a-InGaZnO4 obtained at a quenching rate of 3 K ps⁻¹, O atom (bonded to 3 In; 2.80 Å from the defect) at an O vacancy holding two H (charge 0; as two H on metals; the missing O was bonded to 2 In and 1 Ga; nearest metals Ga at 1.9 Å, In at 2.0 Å, In at 2.5 Å, Zn at 3.1 Å and Ga at 3.4 Å) / LAK on r2SCAN geometries (remark: such values missed their lab check; a learned potential made the glass) / quadrupole coupling C_Q of ¹⁷O: 3.35 MHz